Computed values

Within BEEF-vdW, monoclinic Y5SiTe5 (C2/m) is found to have a density of states within about 0.4 eV of the Fermi level of 0.261 states/eV per atom. Within OFR2, rhombohedral Zn2SbNi3O8 (R-3m) (remark: not the ground state) is found to have a density of states within about 0.4 eV of the Fermi level of 0.206 states/eV per atom, a spin polarisation near the Fermi level of 95.85 % and a largest spin moment on one atom of 1.339 μB. Within HSE06, orthorhombic Al11Ti5 (Pmm2) (remark: doubtful: it includes the strain energy of another functional's geometry) is found to have an energy of formation of -0.20 eV per atom. The N_O defect (2-fold site) in monoclinic SrH2PbO2Br2 (Cm) (1/16 substitution) was studied in HSE06, where its computed widest gap near the Fermi level equals 1.931 eV, its computed gap between filled and empty levels equals 1.931 eV and its net spin moment of the cell equals 1 μB. Na substituting for Sr in Sr2Pd4GeAs3 (C222) (1 in 6) was studied in r²SCAN, where its density of states within about 0.4 eV of the Fermi level equals 0.490 states/eV per atom. Within HSE06, rhombohedral Y2TeSe (R3m) (remark: doubtful: the average over energy may be far from the value at the Fermi level itself, and can even change the other way) is found to have a density of states within about 0.4 eV of the Fermi level of 0.287 states/eV per atom. Within r²SCAN, the (10-11) surface of Mg2Rh3Ge2 (R-3m) (3.6 Å film) is found to have a surface energy of 1.57 J/m². Within r²SCAN, a neutral Li interstitial in RuTlTeO6 (P312) (27-atom cell, from the pure elements) (remark: doubtful: it includes the strain energy of another functional's geometry) is found to have a defect formation energy of -2.87 eV.